Calculated properties

r2SCAN+rVV10 gives the (0001) face of calcium copper sulfide CaCu2S2 in P-3m1 a surface energy of 0.61 J m-2.
DFT (r2SCAN) predicts that Ba3Tb6O11(O2) in P21/m (no spin) has an E_form of -3.39 eV atom⁻¹.
r2SCAN+rVV10 predicts that zinc phosphorus trisulfide in P-1 has a calculated band gap of 3.18 eV. Measurements on Zn2P2S6 (C2/m) find an optical gap of 3.4 eV.
DFT (r2SCAN) gives the barium zinc oxide Ba4ZnO in Cmcm an E_form of -0.96 eV atom⁻¹.
DFT (r2SCAN) predicts that intermetallic FeCoBe4 in F-43m has a highest magnetic moment on any atom of 2.78 Bohr magnetons, a saturation magnetization of 0.95 T, a spin polarization ratio at the Fermi energy (absolute value) of 39 % and a min(E_non-FM) − EFM of 71 meV per magnetic atom.
DFT (r2SCAN) predicts that CaGe2O5 in P-1 has a ⟨γ⟩_Wulff of 1.06 J m-2, a relative area of the most exposed facet family in the Wulff construction of 35 %, a Wulff shape flatness of 1.72, an elongation of the equilibrium morphology of 1.16, an ECS sphericity of 0.86 and a nanoparticle formation energy (size 5 nm) of -2.179 eV atom⁻¹.
r2SCAN+rVV10 gives the barium calcium yttrium fluoride BaCaY2F10 in Cc a shear modulus G of 38 GPa and a Young's modulus E of 100 GPa.
DFT (r2SCAN) predicts that intermetallic RuIr2Zn9 in P63/mmc has a volume of 13.5 Å³ per atom.